When Ba1 Cl1 N3 (#11) is calculated with r2SCAN+rVV10, the lowest optical vibration at Γ is 64 cm⁻¹ and the highest vibration at Γ, with the longitudinal shift is 2210 cm⁻¹. When H6 Mg2 Ru1 (#87) is calculated with r2SCAN, the net moment is 0.0 μB/atom. When CsNaNi4As4 (P4/mmm) is calculated with r2SCAN, the spin polarisation of the current, negative for the minority spin is 0.0 %, the lowest plasma frequency of any direction is 1.22 eV, the highest plasma frequency of any direction is 5.14 eV, the resistivity times mean free path is 14.0 10⁻¹⁶ Ω m², the resistivity times mean free path, along the best axis is 9.6 10⁻¹⁶ Ω m² and the resistivity times mean free path, along the worst axis is 155.0 10⁻¹⁶ Ω m². When F7 H4 N1 (#1) is calculated with optB86b-vdW, the density is 1.76 g/cm³ and the energy above competing phases is 10 meV/atom.